{"formula": "Rb2PdSe2", "sg": "Immm", "xc": "r2SCAN+rVV10", "calculated minimum vertical gap between the valence and conduction bands [eV]": 1.62}
{"formula": "distrontium cuprate (Sr2CuO3)", "sg": "Immm, no. 71", "xc": "DFT-r2SCAN", "particle elongation (Gibbs–Wulff construction)": 1.06, "particle flatness (Wulff model)": 1.217, "Wulff area ratio A_{hkl}/A_total for the dominant form [%]": 37, "area-weighted mean surface energy from the Wulff construction [J m⁻²]": 0.85, "formation energy ΔE_f for a 5 nm crystallite [eV atom⁻¹]": -2.210, "Wadell sphericity of the Wulff polyhedron": 0.86}